Simulation summary

We ran HSE06+D3(BJ) on an S vacancy near the interface of amorphous HfO2 on monolayer WS2 (1.5 Å into the monolayer WS2 from interface 1, at a site bonded to 3 W) (remark: one site in one model; shallow levels aren't counted) and found that its stable charge q (EF at the ML WS2 VBM) is 0.00 e and its lowest-energy charge state when the Fermi level is at the conduction band edge of the WS2 monolayer is -1 e.